| Compound | Space group | Case | Functional | Remark | Result |
|---|---|---|---|---|---|
| PbSiGe2 | Cm | (010) facet, film thickness 8.4 Å | DFT-r2SCAN | doubtful: it includes the strain energy of another functional's geometry | surface formation energy 0.81 J m⁻² |
| CoNiCu | P3m1 | (11-20) surface, 4.9 Å film | DFT-PBEsol | - | net magnetic moment μ 0.83 μB/atom |